Computed values

Crystal & Case & Theory & Remark & Result \\
\hline
H/Si$_{0.5}$Ge$_{0.5}$(100)-(2×1) at a coverage of one H on each dimer atom & etch step (*Ge)GeH3 → *GeH + GeH2(g) (GeH2 leaving; once the site has reacted with 2 H2), 1.22 nm² cell & HSE06-D3(BJ)//r2SCAN+rVV10 & its k-points omit Γ, so the gap may be too wide; may include the relief of strain in an etched pit; one random arrangement of the alloy & calculated gap of the thin slab with its surface states (after the step, with any gaseous product gone) 2.23 eV; highest occupied level of the slab (after the step, with any gaseous product gone, relative to vacuum) -5.30 eV; lowest unoccupied level of the slab (after the step, with any gaseous product gone, relative to vacuum) -3.07 eV \\
SiO$_{2}$(101) (α-cristobalite, 4.9 single silanols/nm²) & reaction O-H* + SnI4 → O-SnI3* + HI (first ligand exchange), 1.63 nm² cell & HSE06-D3(BJ)//r2SCAN+rVV10 & - & calculated gap of the thin slab with its surface states (before the step) 7.75 eV; highest occupied level of the slab (before the step, relative to vacuum) -9.20 eV; lowest unoccupied level of the slab (before the step, relative to vacuum) -1.44 eV; calculated gap of the thin slab with its surface states (after the step, with any gaseous product gone) 3.77 eV; highest occupied level of the slab (after the step, with any gaseous product gone, relative to vacuum) -7.61 eV; lowest unoccupied level of the slab (after the step, with any gaseous product gone, relative to vacuum) -3.84 eV \\